DFT results

crystal & space group & system & functional & remark & result \\
\hline
Ga4N2PSb & Cm & - & MS0 & - & mean density of states in a window of roughly ±0.2 eV centred on E_F 0.128 states/eV per atom \\
Zr3HfO8 & Pmm2 & +4.5% shear strain between [100] and [010] & DFT (PBEsol) & - & strain energy per atom 12.12 meV atom⁻¹; τ_shear 7.796 GPa \\
La₄SSe₅ & Immm & - & r2SCAN meta-GGA & - & enthalpy of formation -2.3 eV/atom \\
RuCo₃Y₂Ge₄ & P-4m2 & - & MS0 & - & calculated E_gap 0.0 eV \\
NaSbV₄O₁₂ & P-1 & +3% biaxial strain parallel to (001), zero out-of-plane strain & HSE06 hybrid DFT & - & calculated smallest valence-to-conduction band gap at the same k-point 2.597 eV \\
PdFeS₂ & P-6m2 & - & BEEF-vdW & - & mean density of states in a window of roughly ±0.2 eV centred on E_F 0.742 states/eV per atom; mean carrier speed at the Fermi energy 2.773 10⁵ m/s; degree of spin polarisation around E_F 2.34 %; maximum site-projected spin moment 2.009 μ_B \\
In₅Au₃Co₃Pd & P3m1 & - & HSE06 hybrid DFT & - & mean density of states in a window of roughly ±0.4 eV centred on E_F 0.346 states/eV per atom; degree of spin polarisation around E_F -15.52 %; maximum site-projected spin moment 1.971 μ_B \\
Cd₄La₄SiGe₃ & C2 & - & DFT (PBEsol) & without LO-TO splitting & highest Γ-point phonon frequency 342 cm⁻¹ \\